First-principles data

Q: What does harmonic transition-state theory on r2SCAN+rVV10//rev-vdW-DF2 give for the reaction MoO2(acac)2* → MoO(acac)2* + O* on Mo(321) precovered with 7.8 O per nm² (1.67 nm² cell, acac: acetylacetonate) (remark: the same calculation in rev-vdW-DF2 missed its lab check on clean surfaces' barriers; the barrier may be far too high, as the top wasn't joined to the reactant; no saddle, as the path falls straight to the products; may be too fast, as any rise to the separated fragments isn't counted)?
A: The log10 k_fwd (s⁻¹) at 200 °C is 6.3, the log10 k_fwd (s⁻¹) at 300 °C is 7.0, the log10 k_fwd (s⁻¹) at 400 °C is 7.6 and the log10 of the reactive sticking coefficient at 300 °C, neglecting site blocking by the layer is 0.0.

Q: What does harmonic transition-state theory on r2SCAN+rVV10//rev-vdW-DF2 give for the reaction Ir(EtCp)(chd)* → Ir(chd)* + (EtCp)* on Ir(111) precovered with 5.6 CO per nm² (1.61 nm² cell, chd: 1,3-cyclohexadiene) (remark: the same calculation in rev-vdW-DF2 missed its lab check on clean surfaces' barriers; DFT didn't follow the whole path; the saddle is mainly another motion than the bond's breaking; may be too fast, as any rise to the separated fragments isn't counted)?
A: The log10 k_fwd (s⁻¹) at 200 °C is 8.0, the log10 k_fwd (s⁻¹) at 300 °C is 8.4 and the log10 k_fwd (s⁻¹) at 400 °C is 8.7.

Q: What does harmonic transition-state theory on r2SCAN+rVV10//rev-vdW-DF2 give for CCCHCHO* → CCCHCO* + H* on Rh(100) (remark: the same calculation in rev-vdW-DF2 missed its lab check on barriers)?
A: The log10 k_fwd (s⁻¹) at 200 °C is 8.2, the log10 k_fwd (s⁻¹) at 300 °C is 9.1, the log10 k_fwd (s⁻¹) at 400 °C is 9.8 and the log10 of the reverse rate constant in s⁻¹ at 300 °C, per site at unit coverages is 6.7.

Task: estimate the harmonic transition-state theory on r2SCAN+rVV10//rev-vdW-DF2 result for the decomposition of surface-bound Si₂H₆ to surface-bound SiH₃SiH₂ and H on Si-terminated CoSi₂(111) bearing an EtCp precoverage of 3.4 per nm² (slab area 1.49 × 10⁻¹⁴ cm² per cell) (remark: the same calculation in rev-vdW-DF2 missed its lab check on clean surfaces' barriers; the layer has a lower arrangement that the search missed; the barrier may be too high, as the path starts above the reactants' lowest state; a lower path may have been missed).
Answer: log10 k_fwd (s⁻¹) at 200 °C -6.4, log10 k_fwd (s⁻¹) at 300 °C -3.3, log10 k_fwd (s⁻¹) at 400 °C -1.1 and log10 of the reactive sticking coefficient at 300 °C, neglecting site blocking by the layer -15.6